According to Boltzmann transport at a constant relaxation time (r2SCAN's bands fitted to HSE06's, with spin-orbit coupling), Cu4ZrSe4 (P-43m) (temperature: 300, bands: hse06, doping: 19) has a CRTA Seebeck coefficient α at nh = 10¹⁹ cm⁻³ and T = 300 K of 543 μV K⁻¹, a hole inertial (conductivity) effective mass at 300 K for p = 10¹⁹ cm⁻³ of 1.43 m0, a Nv*K* for 10¹⁹ holes/cm³ at T = 300 K of 10.4, a maximum p-type power factor at 300 K (τ = 10 fs) of 47.6 μW/(cm K²), a maximum p-type power factor along the best axis at 300 K (τ = 10 fs) of 47.6 μW/(cm K²) and a p-type power factor anisotropy at 300 K (best-axis peak over worst-axis value at the same doping) of 1.0.